Computed values

r2SCAN predicts that trigonal MgGeTeO$_6$ in P321 has a net spin moment of 0.0 μB/atom.
r2SCAN predicts that the (21-37) surface of Fe6Co in R-3m has a work function Φ of 4.1 eV.
In the lab, ScVO4 (I41/amd) shows a density of 3600 kg/m³, or 3.6 g/cm³. r2SCAN+rVV10 gives zircon-type ScVO4 in I41/amd a volumetric mass density of 3.81 g cm⁻³, an energy above the lowest-energy combination of other phases of -81 meV atom⁻¹ and an E$_{coh}$ of 6.59 eV per atom.
r2SCAN+rVV10 gives orthorhombic ScSbTe$_3$ in Pnma a K$_0$ of 28 GPa.
r2SCAN+rVV10 gives Ca3Cu2O5 in Immm a degree of elongation of the equilibrium particle shape of 1, a flatness of the crystal's equilibrium form of 1.13, a Wulff area fraction of the main facet family of 33 %, a mean surface energy of the equilibrium morphology of 1.288 J/m^2, a formation energy of a 5 nm nanoparticle of -2.177 eV per atom and an equilibrium morphology sphericity of 0.90.
r2SCAN, Reuss's bound at 300 K predicts that Ag2ZnSiTe4 in I-4 has a r2SCAN Reuss-averaged bulk modulus at 300 K of 45.0 GPa.
r2SCAN predicts that the (310) surface of Sc3TlB in Pm-3m has a specific surface energy of 1.5 J/m^2.
r2SCAN+rVV10 gives the (100) surface of cubic BiCoS in P2$_1$3 a semilocal electron affinity χ = E$_{vac}$ − E$_C$ of 4.26 eV and an IE (semilocal DFT) of 4.70 eV.
r2SCAN+rVV10 predicts that Ca3Cu11 in Immm has a G of 32 GPa and a modulus of elasticity in tension of 81 GPa.
DD-RSH-CAM predicts that ScAlCO in P63mc has a calculated excess of the smallest direct bandgap over the fundamental bandgap at the DD-RSH-CAM level of 1.30 eV.
r2SCAN+U predicts that the (010) surface of monoclinic ZrV$_3$O$_9$ in Cc has a specific surface energy of 1.0 J/m^2.
r2SCAN+U ΔSCF, scaled to measurement predicts that orthorhombic Ba$_2$TeBr$_2$ in Pnma has a predicted lowest Ce³⁺ 4f → 5d excitation energy of 2.93 eV.